Calculated properties

| Crystal | Space group | System | Theory | Remark | Result |
|---|---|---|---|---|---|
| Al2O3 in non-crystalline form | - | reaction Al-O + H2S → Al-SH + H-O of one molecule with one Al-O bond, one representative bond, d(Al–O) = 1.82 Å, forming ∠Al–O–Al = 118° and 132°, attacked Al bound to 5 O, leaving O to 3 Al | r²SCAN on r²SCAN+rVV10 geometries | barely checked against measurements; a learned potential made the glass; other bonds change too; probably about 0.2 eV too low, to judge by coupled cluster on molecules; the search is unsure in glasses with a metal; the attacked bond doesn't fully break; includes a lasting rearrangement of the glass | relative TS energy ΔETS (w.r.t. the gas-phase reactant and guest-free glass) 4.82 eV |
| wurtzite GaN with Ca on 4.17% of the cation sites and Ta on 2.08% of the cation sites | - | stress-free, one quasi-random Ga45Ca2TaN48 cell, single domain | DFT-PBEsol | not checked against measurements | stiffness coefficient C11 316 GPa; stiffness coefficient C12 125 GPa; stiffness coefficient C13 99 GPa; stiffness coefficient C33 336 GPa; stiffness coefficient C44 83 GPa |
| formation of [Zn(C7H6N2)(H2O)5]²⁺ from [Zn(H2O)6]²⁺ and C7H6N2 in aqueous solution with release of H2O | - | ligand, in any protonation state: benzimidazole | PBE0-D3(BJ)/SMD//B3LYP-D4 with 12 explicit outer waters | the same calculation in ωB97M-V/SMD missed its lab check; the method's mean absolute error on like measurements is 2.2 log units | lg K for complex formation at 25 °C 5.0 |
| H at an interstitial site in a-InGaZnO4 | - | sample #1 (168 atoms), Fermi level at the CBM, relative to ½H2 | HISS | a learned potential made the glass; not checked against measurements; includes a lasting rearrangement of the glass | formation energy of a hydroxyl with two nearby trapped electrons at the most stable site in charge state -1 -0.35 eV |
| Si(100)-(2×1) with one OH and one H coadsorbed on each dimer in a non-alternating arrangement along the row | - | reacted CO2 (inserted into a surface Si-Si bond), coverage = 0.85/nm2 | r²SCAN on r²SCAN+rVV10 geometries | other products may be lower | E_vac(with adsorbate) − E_vac(without adsorbate) 0.27 eV |
| Pca2_1 ZrO2 (101) slab in vacuum (8 cation layers) | - | c as polar axis, both surfaces Cl-substituted, each with 1 × (2 Cl for one O) per 37 Å², P+ and P− faces as cut | r²SCAN+rVV10 | not checked against measurements; the film left that phase as it relaxed, and what it became depends on the search | average net cation charge from Bader analysis in cation layer 1, counted from the face with positive bound charge 2.61 e; average net cation charge from Bader analysis in cation layer 2, counted from the face with positive bound charge 2.66 e; average net cation charge from Bader analysis in cation layer 3, counted from the face with positive bound charge 2.68 e; average net cation charge from Bader analysis in cation layer 4, counted from the face with positive bound charge 2.68 e; average net cation charge from Bader analysis in cation layer 5, counted from the face with positive bound charge 2.68 e; average net cation charge from Bader analysis in cation layer 6, counted from the face with positive bound charge 2.68 e |
| hexagonal lanthanum sesquioxide | P-3m1 | Al dopant on a La site (Al_La), charge -1, spin 1/2, about Cs symmetry, nucleus: O with 4 La at 2.32 to 2.43 Å, 2.43 Å from the atom with the most spin, mean of 2 alike | r²SCAN on HSE06 geometries | the cell is far too small for this state; in a test radical the isotropic part was over 25% off the all-electron value | ¹⁷O Fermi contact term -4.07 MHz; b(¹⁷O) in A∥ = a + 2b -3.91 MHz |
| ZnF2 surface with (110) orientation | - | reaction Zn* + 2 F* + HCOOH(g) → Zn vacancy + ZnF(HCOO)(g) + HF(g) at a top Zn atom (originally bonded to 5 F), simulation cell with a 1.65 nm² cross-section parallel to the surface | r²SCAN+rVV10 | this method missed its lab check on which materials etch | overall reaction energy per atom removed 3.85 eV |
| the reaction CN* → C* + N* on Rh(211) | - | - | optB88-vdW//rev-vdW-DF2 | the same calculation in rev-vdW-DF2 missed its lab check | activation barrier relative to the adsorbed reactant 1.62 eV |
| gaseous ReO2Me | - | name: methyldioxorhenium | ωB97M-V without VV10//ωB97X-D3(BJ) | not checked against measurements | mean electronic polarisability at zero frequency 8.66 Å³ |
| polar dissociation of an isolated FeH2(CO) molecule to FeH(CO)⁺ and H⁻ by electron impact | - | - | r²SCAN-D4//ωB97X-D3(BJ) | not checked against measurements; a ground state's spin is unsure | thermochemical threshold at 0 K 9.24 eV |
| amorphous In-Ga-Zn oxide (In:Ga:Zn = 1:1:4) | - | Ga atom (bonded to 4 O; 3.12 Å from the defect) at interstitial H (charge +1; as a hydroxyl; nearest metals Ga at 2.4 Å, Zn at 2.6 Å, In at 2.6 Å, Ga at 3.1 Å and Ga at 3.5 Å) | HSE06 on r²SCAN geometries | such values missed their lab check; a learned potential made the glass | ⁷¹Ga QCC (C_Q) 14.4 MHz |
| isolated neutral Ar–Ca diatomic system | - | lowest potential curve found, separated-atom asymptote set to zero | scalar-relativistic PBE0 | not checked against measurements | energy relative to the separated atoms at R = 1.1 Å 66.38 eV; energy relative to the separated atoms at R = 1.2 Å 47.76 eV; energy relative to the separated atoms at R = 1.3 Å 34.18 eV; energy relative to the separated atoms at R = 1.4 Å 24.57 eV; energy relative to the separated atoms at R = 1.5 Å 17.61 eV; energy relative to the separated atoms at R = 1.6 Å 12.53 eV |
| zinc-blende GaP | F-43m | Tc on Ga's site, net spin 0 μB at charge 0 and 1 μB at charge -1 | HISS | such values missed their lab check | energy released on relaxing charge state 0 from the equilibrium geometry of charge state -1 to its own 0.20 eV; Huang–Rhys S of the final charge state 0 after a vertical transition at the geometry of charge state -1 9.5; effective phonon energy ħΩ in charge state 0, along the 0/-1 configuration coordinate 20 meV; energy released on relaxing charge state -1 from the equilibrium geometry of charge state 0 to its own 0.20 eV; Huang–Rhys S of the final charge state -1 after a vertical transition at the geometry of charge state 0 9.4; effective phonon energy ħΩ in charge state -1, along the 0/-1 configuration coordinate 19 meV |
| the reaction BBB* → B2* + B* on Co/Si-terminated CoSi(100) | - | - | r²SCAN+rVV10//rev-vdW-DF2 | the same calculation in rev-vdW-DF2 missed its lab check; the surface itself rearranges; an adsorbed atom has sunk below the surface; the saddle has no imaginary mode on a rigid slab; the slab's lower magnetic state isn't used | activation barrier relative to the adsorbed reactant 1.05 eV |
| free-standing brookite TiO2(100) slab with 2 cation layers | - | indices based on a 9.2 × 5.4 × 5.1 Å unit cell, bare surfaces | r²SCAN+rVV10 | not checked against measurements; the film left that phase as it relaxed, and what it became depends on the search | excess normal force per unit width per face along the 5.12 Å cell edge (positive in tension) -1.14 N/m; half the slab's total excess 2D stress perpendicular to the 5.12 Å lattice vector (tensile positive) -1.79 N/m; unsigned excess shear stress τ per film face along the cell's 5.12 Å side 0.00 N/m |
| elementary step CF2C(O)CHC(CF)O* + * → CC(O)CHC(CF2)O* + F* on Cu(111) | - | - | optB88-vdW//rev-vdW-DF2 | the same calculation in rev-vdW-DF2 missed its lab check | activation barrier relative to the adsorbed reactant 0.61 eV |
| alpha-quartz silicon(IV) oxide | P3221 | C-Ga pair (C_Si–Ga_Si), charge -1, C1 symmetry, local vibrational mode: the 3rd highest of 5, in a phonon gap | DFT (r2SCAN) | its lab check passed, but had no case like this | ¹²C→¹³C isotope shift of the harmonic frequency for the defect's C atom -11.0 cm⁻¹; ¹⁶O → ¹⁸O isotope shift of the harmonic frequency for an O atom 1.43 Å from the defect C atom -18.7 cm⁻¹ |
| gaseous GeHF2Cl | - | name: chlorodifluorogermane | CCSD(T)//ωB97X-D3(BJ) | - | ionization energy without geometry relaxation 12.74 eV |
| wet-etch step in which aqueous F⁻ together with NH4⁺ breaks the Ge-Si bond of Ge(SiH3)(OH)2-SiH3 (cluster model for SiGe) | - | reactants plus 3 explicit H2O, preformed etchant complex conc. 1 M, associative mechanism | PBE0-D3(BJ)/SMD//B3LYP-D4 | this method missed its lab check; the change with temperature is unreliable; ωB97M-V's barriers for Ge and SiGe are far above those from measured etch rates | decadic logarithm of the Eyring–Polanyi rate per bond in s⁻¹ at 80 °C with the pre-formed etchant complex at 1 mol dm⁻³ -8.0 |
| Al(CH3CH(CH2)CH3)F adsorbed on Al/Ir-terminated IrAl(110) | - | - | optB88-vdW//rev-vdW-DF2 | the same calculation in rev-vdW-DF2 missed its lab check | formation energy (reference phases: Al(s), CH4(g), HF(g), H2(g)) -1.23 eV |
| single Y atom on free-standing pristine h-BN monolayer | - | - | RPBE on r²SCAN+rVV10 geometries | the same calculation in r2SCAN+rVV10 missed its lab check | binding energy at the global-minimum site with respect to the free atom, positive if bound -0.05 eV; relative energy of the permeation transition state (reference: isolated atom) 5.47 eV |
| gas-phase reaction GeCl3(NHMe) → GeCl3 + NHMe | - | - | r²SCAN-D4//PBE0-D3(BJ) | not checked against measurements | bond dissociation enthalpy, ΔH_298 294.3 kJ/mol |
| gas-phase ion-pair formation e⁻ + Et2S → CH3CHSCH2CH3⁺ + H⁻ + e⁻ | - | parent molecule: diethyl sulfide | r²SCAN-D4//ωB97X-D3(BJ) | not checked against measurements | thermochemical threshold at 0 K 9.37 eV |